{"formula": "triclinic C4H12N2O8P2Zn2", "sg": "P-1", "xc": "r²SCAN+rVV10", "c-axis hole mass mh,c [m0]": 9.2}
{"formula": "monoclinic Ba2AuIn", "sg": "P21/m", "xc": "DFT-r2SCAN", "ħω_p [eV]": 1.39, "RMS Fermi velocity [×10⁵ m/s]": 2.96, "ρ0λ product [×10⁻¹⁶ Ω m²]": 86.9, "smallest intraband plasma frequency [eV]": 0.77, "largest principal plasma frequency [eV]": 1.97, "resistivity scaling figure of merit ρλ for the best axis [×10⁻¹⁶ Ω m²]": 47.6}
{"formula": "orthorhombic Y2In5Ga", "sg": "Pbam", "xc": "DFT-r2SCAN", "Y 4d orbital occupancy per atom": 2.3, "occupied Y 4d band center relative to the Fermi level [eV]": -2.26, "In 5s orbital occupancy per atom": 1.1, "occupied In 5s band center relative to the Fermi level [eV]": -5.57, "In 5p orbital occupancy per atom": 1.9, "occupied In 5p band center relative to the Fermi level [eV]": -3.20}
{"formula": "monoclinic Au2ZnGa", "sg": "C2/c", "xc": "DFT-r2SCAN", "ε1 at 633 nm": -25, "optical dielectric constant (imaginary part, 633 nm)": 24}